Calculated properties

MnIr3 (Pm-3m) by r²SCAN -> ⟨V_Bader⟩(Mn) 8.9 Å^3, ⟨V_Bader⟩(Ir) 15.6 Å^3
C32H28CaO14PbS4 (C2/m) by r2SCAN+rVV10 -> ⟨V_Bader⟩(Ca) 11.8 Å^3, ⟨V_Bader⟩(Pb) 21.4 Å^3, ⟨V_Bader⟩(H) 6.3 Å^3, ⟨V_Bader⟩(C) 10.0 Å^3, ⟨V_Bader⟩(O) 17.6 Å^3, ⟨V_Bader⟩(S) 10.5 Å^3
Al3CaPd (Pnma) by r²SCAN -> ⟨V_Bader⟩(Ca) 14.7 Å^3, ⟨V_Bader⟩(Pd) 34.0 Å^3, ⟨V_Bader⟩(Al) 16.0 Å^3
O8P2ScSr (C2/m) by r²SCAN -> ⟨V_Bader⟩(Sr) 17.2 Å^3, ⟨V_Bader⟩(Sc) 8.3 Å^3, ⟨V_Bader⟩(P) 2.8 Å^3, ⟨V_Bader⟩(O) 16.4 Å^3
CuLa2O6Rh (P-1) by r2SCAN+U -> ⟨V_Bader⟩(La) 17.4 Å^3, ⟨V_Bader⟩(Cu) 8.7 Å^3, ⟨V_Bader⟩(Rh) 10.7 Å^3, ⟨V_Bader⟩(O) 11.7 Å^3
AgIn3La3Pt2 (P-62m) by r²SCAN -> ⟨V_Bader⟩(La) 22.2 Å^3, ⟨V_Bader⟩(Pt) 28.8 Å^3, ⟨V_Bader⟩(Ag) 23.1 Å^3, ⟨V_Bader⟩(In) 24.6 Å^3
Pd5Ag2Sb (I4/mmm) by r²SCAN -> ⟨V_Bader⟩(Pd) 16.0 Å^3, ⟨V_Bader⟩(Ag) 16.0 Å^3, ⟨V_Bader⟩(Sb) 16.7 Å^3
Tl3CrBr6 (P21/c) by r2SCAN+U+rVV10 -> ⟨V_Bader⟩(Tl) 30.9 Å^3, ⟨V_Bader⟩(Cr) 10.3 Å^3, ⟨V_Bader⟩(Br) 35.1 Å^3
B4C4Nb7 (Immm) by r²SCAN -> ⟨V_Bader⟩(Nb) 11.6 Å^3, ⟨V_Bader⟩(B) 9.1 Å^3, ⟨V_Bader⟩(C) 11.6 Å^3
As4HfNiPd3TiZr (Pm) by r²SCAN -> ⟨V_Bader⟩(Hf) 13.6 Å^3, ⟨V_Bader⟩(Zr) 13.8 Å^3, ⟨V_Bader⟩(Ti) 10.5 Å^3, ⟨V_Bader⟩(Ni) 13.3 Å^3, ⟨V_Bader⟩(Pd) 18.1 Å^3, ⟨V_Bader⟩(As) 20.5 Å^3
Sn3Te3Se (P21/m) by r2SCAN+rVV10 -> ⟨V_Bader⟩(Sn) 23.0 Å^3, ⟨V_Bader⟩(Te) 39.5 Å^3, ⟨V_Bader⟩(Se) 28.8 Å^3
cubic SbTi3 by r²SCAN -> ⟨V_Bader⟩(Ti) 14.2 Å^3, ⟨V_Bader⟩(Sb) 28.8 Å^3